At the HISS level, Be<sub>Al</sub> in Al1 N1 (total magnetic moment 1 μB for q = 0 and 0 μB for q = -1) (remark: such values missed their lab check) shows a vertical emission energy if radiative (electron capture at charge 0) of 3.71 eV, a vertical photoionization energy (electron release from charge -1) of 6.49 eV, a vertical emission energy if radiative (hole capture at charge -1) of 0.13 eV and a vertical photoionization energy (hole release from charge 0) of 2.91 eV. According to r2SCAN molecular dynamics, one impact of a neutral 25 eV He atom on bare W(100) (incident along the normal, on a line that passes 1.45 Å from W at the top and 1.35 Å from W 1.5 Å below the top, slab at 0 K, depths below the host's highest atom, negative above it) (remark: one trajectory, not a mean) has a distance from the projectile to its nearest atom (at 0.4 fs) of 3.49 Å, a distance from the projectile to its nearest atom (at 2.2 fs) of 2.91 Å, a distance from the projectile to its nearest atom (at 4.1 fs) of 2.37 Å, a distance from the projectile to its nearest atom (at 6 fs) of 1.89 Å, a distance from the projectile to its nearest atom (at 8 fs) of 1.56 Å and a distance from the projectile to its nearest atom (at 10 fs) of 1.51 Å. According to rev-vdW-DF2, SnS2 (space group P-3m1) (1T polytype, in shear on (0001) along [2-1-10], other stresses relaxed) (remark: the same calculation in r2SCAN+rVV10 missed its lab check; the indices depend on the axes' setting, which may be turned 180° about c from the usual one) has an ideal shear strength (first peak of the true stress) of 0.52 GPa. According to ωB97M-V/C-PCM//B3LYP-D4, the aqueous reaction HF + C6H5F3Si (SMILES F[Si](F)(F)c1ccccc1) → SiF4 + C6H6 (SMILES c1ccccc1) (undissociated molecules at 1 mol/L in pure water, no explicit solvent) (remark: checked against only a few measurements) has a Gibbs energy of reaction at 25 °C of -114.3 kJ/mol. At the PW6B95-D3(BJ)//ωB97X-D3(BJ) level, the product complex of the gas-phase reaction Ru(cyclo[CHCHCHCHN])(EtCp) + Si(OH)3(Si(OH)3) → Ru(Si(OH)3)(EtCp) + Si(OH)3(cyclo[NCHCHCHCH]) (singlet; second reactant: a molecular model of an oxygen vacancy, which is an Si-Si bond; surface modeled: silica) (remark: not checked against measurements) shows an enthalpy at 298 K relative to the separated reactants of -75.3 kJ/mol. At the r2SCAN ΔSCF on r2SCAN+rVV10 geometries level, a C atom (in C2H5Zn; bonded to 2 H, C and Zn, and to Si of the surface) of reacted ZnEt2 (split into C2H5Zn (on C and Si) and C2H5 (on Si)) on 4H-SiC slab with a bare (11-20) face (adsorbate coverage of 0.93 per nm²) (remark: not checked against measurements; other products may be lower) shows a core-level C 1s binding-energy shift (relative to C bonded to 2 H, C and Zn in gaseous ZnEt2) of 0.52 eV, an initial-state part of the C 1s shift (relative to C bonded to 2 H, C and Zn in gaseous ZnEt2) of 2.46 eV and a final-state (screening) part of the C 1s shift (relative to C bonded to 2 H, C and Zn in gaseous ZnEt2) of -1.94 eV. At the ωB97M-V/C-PCM//B3LYP-D4 with no outer waters level, [Ce(H<sub>2</sub>O)<sub>8</sub>]^3+ + C<sub>2</sub>H<sub>6</sub>O<sub>7</sub>P<sub>2</sub>^2- = [Ce(C<sub>2</sub>H<sub>6</sub>O<sub>7</sub>P<sub>2</sub>)(H<sub>2</sub>O)<sub>6</sub>]^+ + 2 H<sub>2</sub>O (aqueous) (ligand, in any protonation state: 1-hydroxyethane-1,1-diphosphonate) (remark: the same calculation in ωB97M-V/SMD missed its lab check) shows a log10 of the binding constant at 25 °C of 28.2. According to ωB97M-V//r2SCAN+rVV10, the reaction O-H* + O-Zr(NMe2)3* → (O)2Zr(NMe2)2* + HNMe2 (later ligand exchange; following O-H* + Zr(NMe2)4 → O-Zr(NMe2)3* + HNMe2; the grafted Zr is bonded to two O and one OH of the surface) on OH-terminated amorphous Ta<sub>2</sub>O<sub>5</sub> (4.7 OH/nm²) (periodic surface cell, 1.27 nm²) (remark: r2SCAN+rVV10 missed its lab check on barriers; one patch of a glass that a learned potential made; the proton has already passed before the step; the saddle may be that of another motion; the starting fragment isn't quite the equation's) has an activation barrier (from the start of the path) of 0.61 eV, a reverse barrier (from the adsorbed products) of 0.06 eV and an overall barrier (largest rise from any state to a later one, desorption included) of 1.21 eV. According to LAK on r2SCAN geometries, an O atom (bonded to 3 Ga at 1.83 to 2.04 Å) (the higher in coupling of 2 such) in amorphous oxide of In and Ga in the atomic ratio 1:5 (melt-quench model no. 3, without defects) (remark: such values missed their lab check; a learned potential made the glass) has a quadrupole coupling C_Q of ¹⁷O of 5.64 MHz. At the DFT-r2SCAN level, Ni at the Σ19 (331)[1-10] symmetric tilt grain boundary in fcc Cu (0.9 solute atoms per nm²) (remark: this method missed its lab check; the solute's site lies off the boundary plane) shows a segregation energy from its most stable site in bulk Cu (negative if bound) (most stable site) of -0.04 eV. According to ωB97M-V/SMD//B3LYP-D4, the first intermediate in the aqueous cleavage of the Si-Ge bond of SiH(OH)<sub>2</sub>-GeH<sub>3</sub> (a cluster model of SiGe) by water (helped by NH<sub>3</sub>) (3 further explicit waters, etchant at 1 mol/L, associative path; at this point: adduct) has a Si-Ge Wiberg bond order (bond to the leaving group) of 0.85, an intrinsic atomic orbital charge on the central Si of 1.28 e and an intrinsic atomic orbital charge on the leaving Ge of 0.09 e. At the r2SCAN+rVV10 level, the band of the rock of CH3 bonded to Si (mixed with the antisymmetric Si-C stretch of CH3 bonded to Si; the 3rd highest in wavenumber of 3 such; 2 modes per cell) at the reacting site before the step O-SiMe3* + Al2Me6 → O-Al2Me5* + SiMe4 (earlier: SiMe3(NMe2) binds at O-H and loses NMe2 as HNMe2) on hydroxylated α-Al<sub>2</sub>O<sub>3</sub>(0001) slab bearing 15.3 bridging OH per square nanometer of surface (supercell cross-section 1.4 nm²) shows a share of the named motion in the band of 49 %. At the rev-vdW-DF2 level, the band of the Pt-C stretch of CH3 bonded to Pt (2 modes per cell) at the reacting site after the step Pt(MeCp)Me3 → C9H15Pt* + H* (Pt(MeCp)Me3 dissociates at a C-H bond of the ring's methyl) on Ir(111), with a quarter layer of O in fcc hollows (2×2) (1.0 nm² cell) (remark: such values missed their lab check in r2SCAN+rVV10; the product may have lower forms) shows a harmonic wavenumber (intensity-weighted mean) of 554 cm-1. According to r2SCAN ΔSCF on HSE06 geometries, a Ge atom (bonded to 3 Si at 2.40 to 2.66 Å and 1 Ge at 2.45 Å; 2.1 Å from the defect's centre; 6.6 Å into the Si0.5Ge0.5 from the interface) at a Ge vacancy (charge -2; 7.8 Å into the Si0.5Ge0.5 from the interface) in a stack of commensurately grown Si<sub>0.5</sub>Ge<sub>0.5</sub> on the (001) surface of silicon (remark: atoms' shifts narrowly missed their lab check; one small model of the interface) has a core-level Ge 2p binding-energy shift (relative to the mean line inside the Si0.5Ge0.5 without the defect) of -0.86 eV. At the DFT-r2SCAN level, MgZnO2 (Pmc21) with Sb on 6.25% of the Mg sites (1.3×10²¹ cm⁻³) (ordered alloy, periodic array of neutral dopants, at the undoped r2SCAN lattice, site symmetry m, no spin-orbit coupling) (remark: not checked against measurements; another form is close in energy, and other methods may prefer it) shows a theoretical mean energy of the lowest impurity band in the gap (above the valence band edge) of 0.08 eV, a theoretical bottom of the lowest impurity band in the gap (above the valence band edge) of 0.04 eV, a theoretical top of the lowest impurity band in the gap (above the valence band edge) of 0.12 eV, a filling of the lowest impurity band in the gap of 100 %, a share on Sb of the lowest impurity band in the gap of 0.0 % and a share on Sb's neighbors of the lowest impurity band in the gap of 18 %. According to rev-vdW-DF2//r2SCAN+rVV10, the etch step (*Ge)(*Si)GeF2 + F2(g) → (*Ge)GeF3 + *SiF (F2 breaking the Ge-Si back bond; once the site has reacted with 1 F2) on dimerized Si<sub>0.5</sub>Ge<sub>0.5</sub>(100)-(2×1) with all dimer atoms singly capped by fluorine (Ge with initial-state bonds to F at 1.72 and 1.78 Å, to Si at 2.40 Å and to Ge at 2.43 Å, 2.40 Å bond cleaving, in a 1.22 nm² cell) (remark: not checked against measurements; one random arrangement of the alloy) has a reaction energy (from the separated reactants to the product, at the best site found) of -6.43 eV. At the ωB97X-D3(BJ) level, the vapor-phase conversion of GeH<sub>3</sub>Cl and BH<sub>3</sub> into GeH<sub>4</sub> and BH<sub>2</sub>Cl by exchange of ligands shows a Ge-H distance (new bond in the first product) of 1.53 Å, a Ge-H Mayer bond order (new bond in the first product) of 0.96 and a Hirshfeld charge on the Ge in the first product of 0.24 e. According to DFT-PBEsol, a 5-atom Sb cluster on the bare MgO(100) surface (best structure from the search, no reaction with the substrate) (remark: the same calculation in r2SCAN+rVV10 missed its lab check) has a binding energy per atom against isolated adatoms (positive if bound) of 1.79 eV, an energy to detach one atom as an isolated adatom of 1.12 eV, a binding energy per atom against free atoms (positive if bound) of 2.56 eV and an energy to split into adsorbed clusters of 3 and 2 atoms of 1.65 eV. At the DFT-r2SCAN level, interstitial H in amorphous In-Zn oxide (In:Zn = 1:2) (156-atom sample no. 7) (remark: a learned potential made the glass; the activation energy is too high, to judge by measurements; corrected for the glass's own relaxation) shows a long-range migration barrier from the deepest site (charge +1) of 0.97 eV. According to DFT-r2SCAN, Na<sub>In</sub> in In1 P1 (total magnetic moment 0 μB for q = 0 and 1 μB for q = -1) (remark: the spin is unsure; one charge would lose its carrier to a band) has a mass-weighted displacement ΔQ between the charge states (0/-1) of 11.54 amu^½ Å and a largest displacement of an atom between the charge states (0/-1) of 0.99 Å. According to r2SCAN+rVV10 with HSE06 band edges, Au<sub>Sb</sub> in stibnite Sb<sub>2</sub>S<sub>3</sub> (4c site, 6-fold coordinated by sulfur, average site–S distance 2.84 Å) (remark: such peaks were too low in GaN) has an emission peak if radiative (electron capture at charge 0) of 0.61 eV. According to LDA on r2SCAN+rVV10 geometries, a free-standing ZrO<sub>2</sub> slab (parent phase: polar orthorhombic Pca21, orientation: (111), cation layers: 5) (polarization along c, NH substituted for O on both surfaces, 2 per surface per 46 Å² cell) (remark: not checked against measurements; sensitive to the arrangement of H) has a vacuum level at the polarization's positive face minus that at its negative face of -1.20 eV. At the r2SCAN+rVV10 level, the reaction Si2Cl6 → SiCl3* + SiCl3* (dissociative adsorption; SiCl3 = trichlorosilyl) on RuO<sub>2</sub>(110) surface without adsorbates (periodic surface cell, 1.18 nm²) (remark: this method missed its lab check on barriers; no saddle was found; r2SCAN+rVV10's magnetism here may be an artefact; the barrier from the intact adsorbed state is unknown) shows an activation barrier (from the start of the path) of 0.00 eV. At the DFT-PBEsol level, Ta substituting for Si at the (211) twin boundary in C11b WSi2 (one solute atom per 0.85 nm²) (remark: not checked against measurements) shows a Rice-Wang change in the work of separation per solute atom (negative if embrittling) (solute left where the cleavage finds it) of 1.20 eV.